Calculated properties

a-InGaZnO4 (cooling rate 3 K/ps), Zn atom (bonded to 4 O; 3.16 Å from the defect) at an O vacancy (charge 0; the missing O was bonded to 2 In and 1 Ga; nearest metals Ga at 1.5 Å, In at 1.8 Å, In at 2.4 Å, Zn at 3.2 Å and Zn at 3.2 Å) / LAK on r2SCAN geometries (remark: such values missed their lab check; a learned potential made the glass) / quadrupole coupling C_Q of ⁶⁷Zn 20.7 MHz